formula & theory & remark & result \\
\hline
substitutional Cl on the O site in amorphous In-Ga-O (In:Ga = 1:1) & DD-PBE0 & a learned potential made the glass; not checked against measurements; a lower hop is often missed; one hop doesn't show how mobile it is & standard deviation over sites of the lowest single-hop barrier for Cl migration, charge +1 0.69 eV \\
interstitial hydrogen in amorphous indium tungsten zinc oxide (In:W:Zn = 3:1:2) & HSE06 (relaxed in HSE06) & a learned potential made the glass; not checked against measurements & SD over sites of the lowest one-hop proton transfer barrier to another O, charge state +1 0.29 eV; site-to-site standard deviation of the minimum single-hop barrier from metal-bound H to a hydroxyl, q = -1 0.28 eV \\
substitutional H on an O site in amorphous indium tungsten oxide (In/W = 5/1) & DD-PBE0 & a learned potential made the glass; not checked against measurements; in r2SCAN it would probably ionise first at some sites & site-to-site standard deviation of the minimum single-hop barrier from metal-bound H to a hydroxyl, q = +1 0.28 eV; site-to-site variation (standard deviation) of the lowest single-step migration energy, H moving among metals at charge +1 0.73 eV \\
hydrogen interstitial defect in a-Sn-Zn-O, Sn/Zn = 1/2 & DD-PBE0 & a learned potential made the glass; not checked against measurements & SD over sites of the lowest one-hop proton transfer barrier to another O, charge state +1 0.32 eV \\
interstitial fluorine in amorphous In$_2$O$_3$ & r2SCAN & a learned potential made the glass; not checked against measurements; a lower hop is often missed; one hop doesn't show how mobile it is & standard deviation over sites of the lowest single-hop barrier for F migration, charge -1 0.39 eV \\
F_O in amorphous In-Ga-Zn-O (In:Ga:Zn = 5:1:6) & HSE06 & a learned potential made the glass; not checked against measurements; a lower hop is often missed; one hop doesn't show how mobile it is & standard deviation over sites of the lowest single-hop barrier for F migration, charge +1 0.56 eV \\
interstitial O in amorphous In-Ga-Zn oxide (In:Ga:Zn = 1:1:2) & DD-PBE0 & a learned potential made the glass; not checked against measurements; it may sooner change its charge at most sites; a lower hop is often missed & standard deviation over sites of the lowest single-hop barrier (charge 0, the O-O bond passes to another pair of O) 0.21 eV \\
O vacancy in amorphous In–Ga–O with a cation ratio In:Ga of 1:5 & HSE06 (relaxed in HSE06) & a learned potential made the glass; not checked against measurements; only 16 of 32 sites gave a value; in r2SCAN it would probably ionise first at most sites; a larger cell would probably lower r2SCAN's barrier at most sites & σ of the lowest one-hop vacancy barrier over sites, charge 0 0.61 eV \\